First-principles data

When BiZrH in P-6m2 is calculated with r2SCAN+rVV10, the mass density is 9.71 g cm⁻³ and the cohesive energy E<sub>c</sub> is 4.17 eV atom⁻¹.